First-principles data

Q: What does DFT-r2SCAN give for GaTi$_5$As$_2$ [I4/mcm, #140]?
A: The unscreened Drude ħω_p is 2.51 eV, the lowest bare plasma energy over all polarisations is 1.55 eV, the energy of the lowest-lying plasmon is 18.89 eV, the plasmonic quality factor −ε$_1$/ε$_2$ at 633 nm is 0.01, the fraction of incident sunlight absorbed by an opaque specimen is 45 % and the daylight transmittance of a 10 nm film is 28 %.

Q: What does DFT-r2SCAN give for Ag4AuZn [Amm2]?
A: The unscreened Drude ħω_p is 7.71 eV, the lowest bare plasma energy over all polarisations is 7.16 eV, the plasmonic quality factor −ε$_1$/ε$_2$ at 633 nm is 3.6, the fraction of incident sunlight absorbed by an opaque specimen is 14 %, the daylight transmittance of a 10 nm film is 42 % and the hyperbolic window width is 0.00 eV.

Q: What does DFT-r2SCAN give for Cu$_4$Li$_3$F$_{12}$ [Im-3, #204]?
A: The unscreened Drude ħω_p is 2.05 eV, the energy of the lowest-lying plasmon is 1.57 eV, the spectral width of the transmission window above the plasmon is 2.27 eV, the fraction of incident sunlight absorbed by an opaque specimen is 65 %, the daylight transmittance of a 10 nm film is 92 % and the average imaginary part of the interband relative permittivity (800–2500 nm) is 2.8.

Q: What does DFT-r2SCAN give for Ag5Au5Zn2 [C2/m]?
A: The unscreened Drude ħω_p is 7.26 eV, the lowest bare plasma energy over all polarisations is 7.05 eV, the plasmonic quality factor −ε$_1$/ε$_2$ at 633 nm is 4.6, the fraction of incident sunlight absorbed by an opaque specimen is 15 %, the daylight transmittance of a 10 nm film is 51 % and the hyperbolic window width is 0.00 eV.

Task: estimate the DFT-r2SCAN result for SnAu$_4$Pd [C2/m, #12].
Answer: unscreened Drude ħω_p 5.86 eV, lowest bare plasma energy over all polarisations 5.34 eV, plasmonic quality factor −ε$_1$/ε$_2$ at 633 nm 0.61, fraction of incident sunlight absorbed by an opaque specimen 31 %, daylight transmittance of a 10 nm film 28 % and hyperbolic window width 0.00 eV

Q: What does DFT-r2SCAN give for AlNbMn$_2$ [Fm-3m, #225]?
A: The unscreened Drude ħω_p is 4.27 eV, the energy of the lowest-lying plasmon is 16.87 eV, the fraction of incident sunlight absorbed by an opaque specimen is 45 %, the daylight transmittance of a 10 nm film is 25 % and the average imaginary part of the interband relative permittivity (800–2500 nm) is 29.

Task: estimate the DFT-r2SCAN result for Ir$_6$ScSi$_4$ [P-6m2, #187].
Answer: unscreened Drude ħω_p 2.67 eV, lowest bare plasma energy over all polarisations 2.35 eV, energy of the lowest-lying plasmon 23.71 eV, fraction of incident sunlight absorbed by an opaque specimen 49 %, daylight transmittance of a 10 nm film 23 % and hyperbolic window width 0.00 eV

Q: What does DFT-r2SCAN give for Ga$_2$Y$_4$N [I4/mmm, #139]?
A: The unscreened Drude ħω_p is 2.22 eV, the lowest bare plasma energy over all polarisations is 1.99 eV, the energy of the lowest-lying plasmon is 12.69 eV, the plasmonic quality factor −ε$_1$/ε$_2$ at 633 nm is 0.06, the fraction of incident sunlight absorbed by an opaque specimen is 50 % and the daylight transmittance of a 10 nm film is 35 %.

Task: estimate the DFT-r2SCAN result for MgNi2Sn [Fm-3m].
Answer: unscreened Drude ħω_p 6.54 eV, energy of the lowest-lying plasmon 15.17 eV, fraction of incident sunlight absorbed by an opaque specimen 42 %, daylight transmittance of a 10 nm film 35 % and average imaginary part of the interband relative permittivity (800–2500 nm) 4.6

Task: estimate the DFT-r2SCAN result for Ga$_3$NiMg$_3$ [C2/m, #12].
Answer: unscreened Drude ħω_p 5.69 eV, lowest bare plasma energy over all polarisations 4.38 eV, energy of the lowest-lying plasmon 13.60 eV, plasmonic quality factor −ε$_1$/ε$_2$ at 633 nm 0.34, fraction of incident sunlight absorbed by an opaque specimen 32 % and daylight transmittance of a 10 nm film 24 %

Q: What does DFT-r2SCAN give for CrMn2SnN [P4/mmm]?
A: The unscreened Drude ħω_p is 3.17 eV, the lowest bare plasma energy over all polarisations is 1.69 eV, the energy of the lowest-lying plasmon is 14.81 eV, the fraction of incident sunlight absorbed by an opaque specimen is 45 %, the daylight transmittance of a 10 nm film is 25 % and the hyperbolic window width is 0.03 eV.

Q: What does DFT-r2SCAN give for SnPdMg [Pnma, #62]?
A: The unscreened Drude ħω_p is 4.86 eV, the lowest bare plasma energy over all polarisations is 3.94 eV, the energy of the lowest-lying plasmon is 13.27 eV, the plasmonic quality factor −ε$_1$/ε$_2$ at 633 nm is 0.71, the fraction of incident sunlight absorbed by an opaque specimen is 35 % and the daylight transmittance of a 10 nm film is 35 %.